Simulation summary

Cd₃BeS₄ in #121, S antisite on the Cd site, site 2a at 0 0 0, in the growth that favours it most by r²SCAN with HSE06 band edges (remark: further charges may be stable) -> defect formation energy E^f for a mid-gap Fermi level 1.71 eV
beta-PtO2 in Pnnm, (110) surface, ending in O over O and 2 Pt, from the bulk band edges by DFT-r2SCAN -> VBM depth below vacuum 7.49 eV
ZrCoSi in #62, (0 0 1) surface plane, outermost layer Zr, subsurface Si by DFT-r2SCAN -> work function Φ 3.09 eV
Tl2UO2S2 in C2/m by r²SCAN+rVV10 -> energy per unit area required to peel a layer from the bulk 31.7 meV/Å², exfoliation energy per atom 111 meV/atom, single-layer ionisation potential 5.09 eV
Mg₂SnGeN₄ in #31, interstitial H atom by DFT-HSE06 -> trap level Et − Ev (0/+) 2.70 eV, trap depth Ec − Et (0/+) 0.03 eV
VRh in Cmmm, (010) surface, ending in Rh over 2 V by DFT-r2SCAN -> specific surface energy 2.90 J/m²
NaErO2 in C2/c, Mg on Er's site, site 4e at 0 0.31 0.25, in the growth that favours it most by r²SCAN with HSE06 band edges (remark: further charges may be stable) -> formation energy in the +1 charge state with the Fermi level at the valence band maximum 1.40 eV, formation energy in the 0 charge state with the Fermi level at the valence band maximum 1.26 eV, formation energy in the -1 charge state with the Fermi level at the valence band maximum 2.44 eV
SrRh₂Ga₂ in #70, dilute Mn impurity by DFT-r2SCAN (remark: it replaces Ga; with a chemical potential of -1.39 eV for the replaced atom) -> solution energy relative to the elemental solute 0.37 eV